Crystal  Symmetry  System  Theory  Result
TaRh$_2$Zn  No. 123  -  PET-MAD-S 1.6 (machine-learned potential)  wavenumber of the lowest-lying optical phonon at the Brillouin zone centre (negative if imaginary) 108.1 1/cm
Au$_3$CuCl$_4$  No. 121  on the lattice of Ag3CuCl4  PET-OMat-S (machine-learned potential)  wavenumber of the lowest-lying optical phonon at the Brillouin zone centre (negative if imaginary) -74.82 1/cm
Ti$_4$N$_3$  No. 139  -  PET-MAD-S 1.6 (machine-learned potential)  wavenumber of the lowest-lying optical phonon at the Brillouin zone centre (negative if imaginary) 241.2 1/cm
B8 aluminum arsenide  -  +1% uniaxial strain along [0001]  r2SCAN  wavenumber of the lowest-lying optical phonon at the Brillouin zone centre (negative if imaginary) 159.7 1/cm
MgHgZnTe$_3$  No. 25  -  PET-OMat-S (machine-learned potential)  wavenumber of the lowest-lying optical phonon at the Brillouin zone centre (negative if imaginary) 22.15 1/cm; directionally averaged lattice thermal conductivity κ$_L$ at 300 K 1.599 W/(m·K); direction-averaged lattice contribution to the thermal conductivity at 300 K with every element isotopically pure 1.622 W/(m·K)
wurtzite-stannite copper zinc silicon sulfide  -  +2.25% uniaxial strain along [001], other dimensions held  r2SCAN  wavenumber of the lowest-lying optical phonon at the Brillouin zone centre (negative if imaginary) 67.68 1/cm; mean high-frequency relative permittivity 6.693; long-wavelength index of refraction (isotropic average) 2.587
Hf3ZnAl3Si2  P-62m  -  PBEsol  wavenumber of the lowest-lying optical phonon at the Brillouin zone centre (negative if imaginary) 101.3 1/cm; e-ph resistivity at 300 K (I ∥ ab) 65.53 uOhm cm; 300 K lattice-scattering resistivity along c 105.2 uOhm cm; electron-phonon coupling strength λ 0.559; mean free path l$_e$ of conduction electrons at 300 K 3.334 nm
InGaAlVAs$_4$  No. 6  +0.8% uniaxial strain along [100]  r2SCAN  wavenumber of the lowest-lying optical phonon at the Brillouin zone centre (negative if imaginary) 45.84 1/cm
AgCu2GaS4  I-42m  -  PET-OMat-S (machine-learned potential)  wavenumber of the lowest-lying optical phonon at the Brillouin zone centre (negative if imaginary) 65.19 1/cm
famatinite Cu3SbS4  I-42m  -1% uniaxial strain along [100]  SevenNet-l3i5 (machine-learned potential)  wavenumber of the lowest-lying optical phonon at the Brillouin zone centre (negative if imaginary) 59.30 1/cm
ZrTiSb$_2$O  No. 12  -  r2SCAN  wavenumber of the lowest-lying optical phonon at the Brillouin zone centre (negative if imaginary) 45.40 1/cm
VGeSb  No. 107  on the lattice of VGeAs  r2SCAN  wavenumber of the lowest-lying optical phonon at the Brillouin zone centre (negative if imaginary) 201.5 1/cm
Mg$_4$ZnCd$_3$Hg$_4$  No. 215  -  HSE06  wavenumber of the lowest-lying optical phonon at the Brillouin zone centre (negative if imaginary) 20.47 1/cm
SrMgAg$_2$Ga$_2$  No. 164  -  PET-OMAD-S (machine-learned potential)  wavenumber of the lowest-lying optical phonon at the Brillouin zone centre (negative if imaginary) 62.18 1/cm
Au2CdSiSe3Te  Cm  -  PBEsol  wavenumber of the lowest-lying optical phonon at the Brillouin zone centre (negative if imaginary) -35.68 1/cm
In$_3$Al$_2$N$_2$P$_3$  No. 160  +1.2% uniaxial strain along [1-100]  PBEsol  wavenumber of the lowest-lying optical phonon at the Brillouin zone centre (negative if imaginary) 39.81 1/cm
LaScRhSi$_2$  No. 119  -  PET-MAD-S 1.6 (machine-learned potential)  wavenumber of the lowest-lying optical phonon at the Brillouin zone centre (negative if imaginary) 93.13 1/cm
AgCuIn$_2$Se$_4$  No. 82  at 4 GPa  PET-MAD-S 1.6 (machine-learned potential)  wavenumber of the lowest-lying optical phonon at the Brillouin zone centre (negative if imaginary) 15.33 1/cm
ordered Sn$_{0.75}$Ge$_{0.25}$Se  No. 8  at 0.5 GPa  PBEsol  wavenumber of the lowest-lying optical phonon at the Brillouin zone centre (negative if imaginary) 19.05 1/cm
CdHg3Te4  P-4m2  on the lattice of MgHg3Te4  PBEsol  wavenumber of the lowest-lying optical phonon at the Brillouin zone centre (negative if imaginary) 19.12 1/cm
PtN$_2$O$_2$  No. 166  +4.5% biaxial strain in the (0001) plane  rev-vdW-DF2  wavenumber of the lowest-lying optical phonon at the Brillouin zone centre (negative if imaginary) 58.78 1/cm
ordered Zn$_{0.75}$Cd$_{0.25}$S  No. 38  -  r2SCAN  wavenumber of the lowest-lying optical phonon at the Brillouin zone centre (negative if imaginary) 24.98 1/cm
CaY$_2$Pt$_2$Au  No. 107  -  MACE-MPA-0 (machine-learned potential)  wavenumber of the lowest-lying optical phonon at the Brillouin zone centre (negative if imaginary) 29.86 1/cm
GaAlNP  P3m1  -2.25% uniaxial strain along [11-20]  SOGGA11  wavenumber of the lowest-lying optical phonon at the Brillouin zone centre (negative if imaginary) 67.01 1/cm
FrLaS$_2$  No. 194  on the lattice of FrLuS2  PBEsol  wavenumber of the lowest-lying optical phonon at the Brillouin zone centre (negative if imaginary) 45.67 1/cm; mean high-frequency relative permittivity 5.943; long-wavelength index of refraction (isotropic average) 2.438; refractive index difference n$_e$ − n$_o$ -0.070
Sr2CoO2Cl2  I4/mmm  -  BLYP  wavenumber of the lowest-lying optical phonon at the Brillouin zone centre (negative if imaginary) 33.21 1/cm
ZrPb  No. 63  -  LDA  wavenumber of the lowest-lying optical phonon at the Brillouin zone centre (negative if imaginary) 38.06 1/cm
Hf$_2$ZrAl$_3$  No. 65  on the lattice of Hf2ZrIn3  r2SCAN  wavenumber of the lowest-lying optical phonon at the Brillouin zone centre (negative if imaginary) 109.4 1/cm
AgCuIn$_2$Te$_4$  No. 121  +1% biaxial strain in the (001) plane  PET-OMat-S (machine-learned potential)  wavenumber of the lowest-lying optical phonon at the Brillouin zone centre (negative if imaginary) 36.88 1/cm
Sc$_2$CuGa  No. 123  -  SG4  wavenumber of the lowest-lying optical phonon at the Brillouin zone centre (negative if imaginary) 25.40 1/cm
Nb4Se3S  P-6m2  -  PET-OMat-S (machine-learned potential)  wavenumber of the lowest-lying optical phonon at the Brillouin zone centre (negative if imaginary) 92.58 1/cm
Na$_2$YInO$_4$  No. 10  -  SevenNet-l3i5 (machine-learned potential)  wavenumber of the lowest-lying optical phonon at the Brillouin zone centre (negative if imaginary) 105.1 1/cm